RPBE on r2SCAN+rVV10 geometries run on one sodium atom on an unsupported 1T-phase PtS2 monolayer with one sulfur vacancy on the upper side (remark: the same calculation in r2SCAN+rVV10 missed its lab check) finished: binding energy at the global-minimum site with respect to the free atom, positive if bound = 2.05 eV, ETS − E_free atom for penetration through the sheet = 1.16 eV, energy at the global minimum site vs. adatom on the pristine sheet = -0.63 eV, relative energy of the pass-through transition state (zero: adatom on pristine sheet) = 2.57 eV